Computed values

- BaV2O5 (Pmmn): r2SCAN+U Ba 5p orbital occupancy per atom 5.9, centre of gravity of the occupied Ba 5p states with respect to the top of the valence band -11.98 eV, V 3d orbital occupancy per atom 3.0, centre of gravity of the occupied V 3d states with respect to the top of the valence band -3.66 eV, O 2p orbital occupancy per atom 4.9, centre of gravity of the occupied O 2p states with respect to the top of the valence band -4.02 eV
- RbCm(SO4)2 (P2/c): r²SCAN shortest S–O bond length 1.45 Å, minimum Cm–O interatomic distance 2.37 Å, shortest Rb–O bond length 3.00 Å